Computed values

crystal, space group, functional, magnetic moment [μ_B/atom]
BiSe2, P-3m1, rev-vdW-DF2, 0.00